DFT results

C4Mo3Ti (Cmmm) was studied in optB86b-vdW, where its formation enthalpy equals -0.3 eV/atom. FO4Rb3Se (P-43m) was studied in WC, where its formation enthalpy equals -1.7 eV/atom. AsCa2MgN (P4/mmm) was studied in PBEsol, where its formation enthalpy equals -1.0 eV/atom. Within HSE06, GeSi5 (Imm2) (remark: doubtful: it includes the strain energy of another functional's geometry) is found to have a formation enthalpy of 0.0 eV/atom. Fe3P2Ti2 (R3m) was studied in PET-OMat-S (machine-learned potential), where its formation enthalpy equals -0.7 eV/atom. Within WC, CaLaO6Ti2 (R32) (remark: doubtful: it includes the strain energy of another functional's geometry) is found to have a formation enthalpy of -3.3 eV/atom. Within SG4, InGa2Sb3 (I-4m2) is found to have a formation enthalpy of 0.0 eV/atom. Cu2MgSe4Sn (P-42m) was studied in LAK (remark: doubtful: it includes the strain energy of another functional's geometry), where its formation enthalpy equals -0.6 eV/atom. Al2C2Hf3Ti (P3m1) was studied in r2SCAN+SOC, where its formation enthalpy equals -0.8 eV/atom. Within HSE06, Ca6S8Zr (Fm-3m) is found to have a formation enthalpy of -2.2 eV/atom. Within WC, InNaS2 (R-3m) (remark: doubtful: it includes the strain energy of another functional's geometry) is found to have a formation enthalpy of -0.9 eV/atom. ordered CdSe0.5S0.5 (C2/m) was studied in PET-OMat-S (machine-learned potential), where its formation enthalpy equals -0.5 eV/atom. Within HSE06, GaAlAsBi (P3m1) (remark: doubtful: it includes the strain energy of another functional's geometry) is found to have a formation enthalpy of -0.2 eV/atom. Within r²SCAN, Sc3Ni6ZnIn2 (Immm) is found to have a formation enthalpy of -0.4 eV/atom. Within HSE06, Tl2PBi (I-42d) (remark: doubtful: it includes the strain energy of another functional's geometry) is found to have a formation enthalpy of 0.2 eV/atom. Within HSE06, PtTa5 (Cmmm) is found to have a formation enthalpy of -0.3 eV/atom. Within PET-MAD-S 1.6 (machine-learned potential), MoNb5 (P4/mmm) is found to have a formation enthalpy of 0.0 eV/atom. Within MACE-MPA-0 (machine-learned potential), CaMg2P2 (P-3m1) is found to have a formation enthalpy of -1.0 eV/atom. NiAs-type chromium(II) selenide was studied in LDA (remark: not the ground state), where its formation enthalpy equals -0.1 eV/atom. Within r²SCAN, Na2Mg2SbBi (P4mm) is found to have a formation enthalpy of -0.6 eV/atom. Within LDA, La2SSeTe (P2/m) (remark: doubtful: it includes the strain energy of another functional's geometry) is found to have a formation enthalpy of -1.7 eV/atom. IrNbTa2 (P4/mmm) was studied in r2SCAN-L, where its formation enthalpy equals -0.4 eV/atom. Within MS-PBEl, Ge2NbSi2W (P4mm) is found to have a formation enthalpy of -0.3 eV/atom. Sr2SeH2 (P-3m1) was studied in optB88-vdW, where its formation enthalpy equals -1.4 eV/atom.